First-principles data

Compound; Space group; Functional; Magnetic moment [μB per atom]
Sc2ZrGeN; Cmcm; DFT-r2SCAN; 0.00
ScIr₃Si₇; R3̄c, no. 167; DFT-r2SCAN; 0.00